{"compound": "unimolecular decomposition of the free La(SiH₃)Cl₂ cation to Cl + La(SiH₃)Cl⁺", "method": "ωB97M-V//ωB97X-D3(BJ)", "remark": "not checked against measurements", "dissociation energy (T = 0 K) [eV]": 3.39}
{"compound": "calcium- and hafnium-codoped wurtzite AlN, with 8.33% and 8.33% of cation sites occupied, respectively", "system": "single-domain, fully relaxed Al₄₀Ca₄Hf₄N₄₈ supercell, one special quasi-random structure", "method": "HSE06", "remark": "not checked against measurements", "piezoelectric coefficient e33 [C m⁻²]": 1.74, "piezoelectric coefficient e31 [C m⁻²]": -0.64, "piezoelectric coefficient e15 [C m⁻²]": -0.34, "e31,f [C m⁻²]": -1.36}
{"compound": "InGaZnO₄ in a low-density amorphous state at 5.53 g/cm³", "system": "metal with a share of the trapped electrons at interstitial H (charge -1; with two electrons trapped on metals)", "method": "LAK on r²SCAN geometries", "remark": "such values missed their lab check; a learned potential made the glass; most sites may ionize in a larger cell; some sites include a lasting rearrangement of the glass; most sites are probably less stable than at charge +1", "average magnitude of C_Q(⁶⁷Zn) over 8 such Zn sites [MHz]": 25.0, "smallest magnitude of C_Q = e²qQ/h for ⁶⁷Zn among 8 sites where the species is Zn [MHz]": 18.8, "8-site maximum of the magnitude of C_Q = eQV_zz/h for Zn-67 where the atom in question is Zn [MHz]": 31.8, "1σ dispersion in the magnitude of C_Q (e²qQ/h) for ⁶⁷Zn over 8 zinc sites [MHz]": 5.2}
{"compound": "V/1T-HfS₂ monolayer with one upper-face S monovacancy (one V atom, no substrate)", "system": "transition-state structure for through-plane migration across the sheet", "method": "r²SCAN+rVV10", "z (mid-plane of the sheet = 0) [Å]": -0.02, "net atomic charge of V from Bader analysis [e]": 0.53, "minimum V–S distance [Å]": 2.41, "minimum V–Hf distance [Å]": 2.58, "sheet distortion energy (E_dist) [eV]": 0.96}